Calculated properties

Compound  Space group  Functional  Volume [Å³ per atom]
BaCaSe2  P63/mmc  SG4  29.6
TaNb$_{2}$W$_{3}$  #123  OFR2  16.6